Computed values

1. monoclinic OsS2Br12 [C2/m], on the lattice of OsSe2Br12: DFT-HSE06 largest spin moment on one atom 1.390 μB
2. PuGe2 [C2/c], +2.25% uniaxial strain along [001], other dimensions held: DFT-PBEsol largest spin moment on one atom 4.972 μB
3. La3MnAlS7 [P63], spins alternating (0001) planes: DFT-PBEsol largest spin moment on one atom 3.895 μB, energy relative to the ferromagnetic start -207.6 meV per Mn atom
4. orthorhombic CoLiCl3 [Cmc21], spins ferromagnetic: r²SCAN+D3(BJ) largest spin moment on one atom 2.577 μB
5. Na3Eu3Sb2Bi [P-62m]: revM06 largest spin moment on one atom 6.837 μB
6. trigonal FeKO6I [P312], at 5 GPa: SCAN+rVV10 largest spin moment on one atom 1.670 μB
7. tetragonal PuOI [P4/nmm]: HISS largest spin moment on one atom 4.434 μB
8. hexagonal VTe2 (vanadium ditelluride) [P63mc], at 2 GPa: rev-vdW-DF2+SOC (remark: doubtful) largest spin moment on one atom 0.645 μB